Compound, Case, Theory, Remark, "Isotropic 17O hyperfine splitting constant of the atom bearing the most spin density, in the +1 charge state [MHz]"
vacant Ga site with added H near the interface between amorphous Al2O3 and the amorphous InGaZnO4 beneath it, "2.2 Å deep in a-InGaZnO4, measured from interface 1", HSE06 hybrid DFT, one site in one model; the passivant doesn't stay bonded at the defect; its depth differs with its charge; this method missed its lab check, -53.3